Computed values

With SevenNet-0 (machine-learned potential), we obtain for a neutral iron-on-zirconium antisite (FeZr) in Zr2Fe (I4/mcm) (24-atom cell, Fe-rich) a formation energy of 0.66 eV.
Calculations on MnNiGe (P6_3/mmc) (under -2% of biaxial strain in the (0001) plane (on the ordered crystal's own axes)) with SCAN yield a DOS near EF (about ±0.4 eV) of 0.544 states/eV per atom, a spin polarisation of the electronic states near the Fermi level of -38.03 % and a largest single-site spin moment (m_max) of 3.504 μ_B.
With RPBE, we obtain for PbSn4Te5 (I4/mmm) a cell volume per atom of 35.1 Å³ per atom.
Calculations on a (1 1 0)-oriented NiRu surface (P4/mmm) (5.4 Å film) with PET-OMat-S (machine-learned potential) yield a surface formation energy of 2.48 J/m2.
Calculations on Ga13C2 (R-3m) with PET-MAD-S 1.6 (machine-learned potential) yield a Hill-averaged shear modulus GH of 36.60 GPa, an isotropic Young's modulus in the Voigt–Reuss–Hill (VRH) scheme of 93.48 GPa, a single-crystal elastic constant C11 of 120.5 GPa, a single-crystal elastic constant C12 of 42.64 GPa, a single-crystal elastic constant C13 of 41.05 GPa and a single-crystal elastic constant C33 of 139.2 GPa.
With LDA, we obtain for the (100) surface of AuTlSe2 (I-4m2) (5.5 Å film) a work function φ of 5.13 eV.
With rSCAN, we obtain for Ga substituting for Si in Ge2SiN4 (Imma) (1 in 4) (remark: doubtful: it includes the strain energy of another functional's geometry) a substitution energy E_sub of 3.53 eV.
With PBE, we obtain for a (0 1 0)-oriented TaNbCN surface (Cm) (7.5 Å film) a DOS near EF (about ±0.2 eV) of 0.688 states/eV per atom.
Calculations on CdZnTe2 (P3m1) with PBE0@PBE yield a theoretical minimum vertical band gap of 2.182 eV.
Calculations on a neutral vacancy on the niobium sublattice (VNb) in Nb2AlC MAX phase (P6_3/mmc) (32-atom cell, from the pure elements) with PBE yield a formation energy of 3.97 eV.
With r²SCAN+rVV10, we obtain for ZrNb2CN2 (Immm) a DOS near EF (about ±0.2 eV) of 0.325 states/eV per atom.
With PBEsol, we obtain for a (0 1 0)-oriented monoclinic digallium trisulfide surface (Cc) (12.8 Å film) a theoretical energy gap of 1.68 eV. In the lab, bulk Ga2S3 (Cc) shows a band gap of 3.2 eV.